YCd3 [Fm-3m] / PW91 / calculated band gap Eg 0.00 eV
TiNi2Al [Fm-3m] / RPBE / calculated band gap Eg 0.00 eV [observed: band gap 0 eV (Heusler, a metal, no gap)]
PbSi3C4 [P3m1], +1.5% uniaxial strain along [11-20], other dimensions held / r2SCAN0 / calculated band gap Eg 1.85 eV
AlSb [F-43m], +1.5% biaxial strain in the (111) plane / GW (G₀W₀@PBE) / calculated band gap Eg 1.50 eV [observed: unstrained AlSb (zincblende, F-43m): band gap 1.62 eV]